Computed values

non-crystalline In-Ga oxide of metal composition In:Ga = 1:5, Ga atom (with a share of the trapped electrons; neighbours O at 1.92, 1.93, 1.97 and 2.11 Å; nearest metal Ga at 2.50 Å; 1.78 Å from the defect) at an O vacancy holding one H (charge -1; as H on metal; the missing O was bonded to 3 Ga; nearest metals Ga at 1.8 Å, Ga at 1.8 Å, Ga at 2.0 Å, Ga at 3.3 Å and Ga at 3.6 Å)
functional: HSE06 ΔSCF on r2SCAN geometries
remark: not checked against measurements; a learned potential made the glass; metals trap two of the electrons, and in HSE06 such forms are almost never as stable as charge +1; without the cell's charged background, about 0.2 eV higher per unit of positive charge
Ga 2p core-level binding energy shift relative to the Ga average in the defect-free film: -0.90 eV

amorphous indium gallium zinc oxide with an atomic ratio of In:Ga:Zn = 1:4:1, nearest metal to an H on metal at an O vacancy holding one H (charge +1)
functional: LAK ΔSCF on r2SCAN geometries
remark: not checked against measurements; a learned potential made the glass; without the cell's charged background, about 0.2 eV higher per unit of positive charge
avg. ΔBE(Ga 2p) (21 Ga sites, vs. mean Ga BE of the defect-free film): 0.14 eV
ΔE_B(Ga 2p) relative to the Ga average in the defect-free film (minimum of 21 Ga sites): -0.46 eV
XPS binding-energy shift of Ga 2p from the gallium average in the defect-free film (highest value among 21 sites where the probed atom is Ga): 0.67 eV
mean core-level binding-energy shift ΔE_B of Ga 2p (14 sites bonded to 3 O and 1 H, zero at the Ga average of the defect-free film): 0.22 eV
mean core-level binding-energy shift ΔE_B of Ga 2p (7 sites bonded to 4 O and 1 H, zero at the Ga average of the defect-free film): -0.01 eV

non-crystalline Ga-Zn oxide of metal composition Ga:Zn = 5:1, Ga atom (neighbours O at 1.92, 1.96, 1.99 and 2.06 Å; H at 1.60 Å; nearest metal Ga at 2.87 Å; 1.6 Å from the defect) at interstitial H (charge -1; as H on metal; nearest metals Ga at 1.6 Å, Zn at 2.0 Å, Ga at 3.1 Å, Zn at 3.1 Å and Zn at 3.2 Å)
functional: LAK ΔSCF on r2SCAN geometries
remark: not checked against measurements; a learned potential made the glass; usually not the lowest form at this charge; includes a lasting rearrangement of the glass; without the cell's charged background, about 0.2 eV higher per unit of positive charge
Ga 2p core-level binding energy shift relative to the Ga average in the defect-free film: -0.32 eV

amorphous InGaZnO4, Ga atom (neighbours O at 1.89, 1.91, 1.94 and 1.99 Å; H at 1.67 Å; nearest metal Ga at 2.88 Å; 1.67 Å from the defect) at interstitial H (charge -1; as H on metal; nearest metals Ga at 1.7 Å, Zn at 1.7 Å, Zn at 2.7 Å, Ga at 3.3 Å and Ga at 3.3 Å)
functional: r2SCAN ΔSCF
remark: not checked against measurements; a learned potential made the glass; usually not the lowest form at this charge; includes a lasting rearrangement of the glass; without the cell's charged background, about 0.2 eV higher per unit of positive charge
Ga 2p core-level binding energy shift relative to the Ga average in the defect-free film: -0.02 eV

wurtzite GaN (P63mc), Sc on Ga's site next to interstitial H, charge +1, atom: Ga with 4 N at 1.91 to 2.05 Å, 2.1 Å from the defect
functional: HSE06 ΔSCF on r2SCAN geometries
remark: such values missed their lab check, which had only other elements
Ga 2p XPS chemical shift relative to the defect-free host: 0.82 eV

non-crystalline Ga-Zn oxide of metal composition Ga:Zn = 2:1, Ga atom (neighbours O at 1.83, 1.85, 1.87 and 1.87 Å; nearest metal Ga at 2.88 Å), defect-free, quenched sample 4
functional: HSE06 ΔSCF on r2SCAN geometries
remark: not checked against measurements; a learned potential made the glass
Ga 2p core-level binding energy shift relative to the Ga average in the defect-free film: 0.30 eV

amorphous Ga2O3, Ga atom (neighbours O at 1.82, 1.88 and 1.92 Å; H at 1.54 Å; nearest metal Ga at 3.15 Å; 1.54 Å from the defect) at an O vacancy holding one H (charge -1; as H on metal; the missing O was bonded to 3 Ga; nearest metals Ga at 1.7 Å, Ga at 1.9 Å, Ga at 2.1 Å, Ga at 3.1 Å and Ga at 3.3 Å)
functional: r2SCAN ΔSCF
remark: not checked against measurements; a learned potential made the glass; metals trap two of the electrons; includes a lasting rearrangement of the glass; without the cell's charged background, about 0.2 eV higher per unit of positive charge
Ga 2p core-level binding energy shift relative to the Ga average in the defect-free film: -0.38 eV

amorphous In-Ga-Zn oxide (In:Ga:Zn = 2:3:1), Ga atom (neighbours O at 1.85, 1.87, 2.11 and 2.16 Å; H at 1.60 Å; nearest metal Ga at 3.30 Å; 1.6 Å from the defect) at an O vacancy holding one H (charge +1; as H on metal; the missing O was bonded to 2 In and 2 Ga; nearest metals Ga at 1.9 Å, Ga at 2.4 Å, In at 2.4 Å, In at 2.8 Å and In at 3.4 Å)
functional: HSE06 ΔSCF on r2SCAN geometries
remark: not checked against measurements; a learned potential made the glass; without the cell's charged background, about 0.2 eV higher per unit of positive charge
Ga 2p core-level binding energy shift relative to the Ga average in the defect-free film: 0.17 eV

amorphous In-Ga-Zn oxide (In:Ga:Zn = 1:2:1), Ga atom (with a share of the trapped electrons; neighbours O at 1.96, 1.98 and 2.01 Å; H at 1.76 Å; nearest metal Ga at 2.43 Å; 1.36 Å from the defect) at an O vacancy holding one H (charge -1; as H on metal; the missing O was bonded to 2 Ga and 1 Zn; nearest metals Ga at 1.4 Å, Ga at 2.1 Å, Zn at 2.6 Å, Ga at 2.9 Å and Ga at 3.1 Å)
functional: LAK ΔSCF on r2SCAN geometries
remark: not checked against measurements; a learned potential made the glass; it may ionize in a larger cell; metals trap two of the electrons, and in HSE06 such forms are almost never as stable as charge +1; without the cell's charged background, about 0.2 eV higher per unit of positive charge
Ga 2p core-level binding energy shift relative to the Ga average in the defect-free film: -0.59 eV